Simulation summary

* GaAs, arsenic on the gallium site next to oxygen on the arsenic site, charge 0, spin 1/2, about C3v symmetry, nucleus: As with 3 Ga at 2.45 to 2.48 Å and 1 As at 2.49 Å, 2.49 Å from the atom with the most spin, mean of 3 alike: r2SCAN on HSE06 geometries (remark: this charge is never the stable one; the cell is far too small for this state; the isotropic part lacks core polarization; in a test radical the isotropic part was over 25% off the all-electron value) Fermi contact hyperfine constant of ⁷⁵As 123 MHz, ⁷⁵As anisotropic hyperfine constant b (A∥ = a + 2b) 6.84 MHz